Simulation summary

## a-InGaZnO₄ (cooling rate 3 K/ps), O atom (bonded to 2 In, 1 Ga and 1 Zn at 2.02 to 2.20 Å), defect-free, melt-quenched sample 3
DFT-r2SCAN results
remark: such values missed their lab check; a learned potential made the glass
nuclear quadrupole coupling constant C_Q of ¹⁷O: 3.10 MHz
ηQ: 0.62